CH3CH2I* → C2H5* + I* on Mo(110) already carrying 1.8 × 10¹⁴ CH2CHCHCH2/cm², simulation cell of 1.12 nm² in the surface plane
functional: r2SCAN+rVV10//rev-vdW-DF2
remark: the same calculation in rev-vdW-DF2 missed its lab check on clean surfaces' barriers; the layer has a lower arrangement that the search missed; any barrier to entering the layer is left out; the saddle is mainly another motion than the bond's breaking; further bonds break past the saddle
transition-state energy referenced to the vapour-phase reactant: -1.19 eV

(CH3)2NNH2* → CH3N(CH2)NH2* + H* on Ru(0001) with 1.9 nm⁻² of preadsorbed 1,3-cyclohexadiene, 1.59 nm² cell, chd: 1,3-cyclohexadiene
functional: RPBE//rev-vdW-DF2
remark: any barrier to entering the layer is left out
transition-state energy referenced to the vapour-phase reactant: 0.93 eV